First-principles data

Crystal; Symmetry; Method; Result
Ca2La4Sn2ON; I4/mmm; PET-OMat-S (machine-learned potential); atomic volume 25.4 Å3/atom
CsInS2; I-4m2, tetragonal; GGA-PBEsol; K0 35 GPa